Compound  Space group  System  Theory  Result
Al₂GaAs₃  No. 156  arsenic-site germanium (Ge_As) (next to 1 Al and 3 Ga), 1 in 12  r2SCAN  lattice constant a 4.005 Å; lattice constant c 9.898 Å; mean distance from the doped site to its 4 nearest neighbours 2.458 Å; change in volume per atom 0.308 %
InLa₃Mg₂  No. 12  indium-site thallium (Tl_In), 1 in 4  SCAN+rVV10  density of states within about 0.4 eV of the Fermi level 0.920 states/eV per atom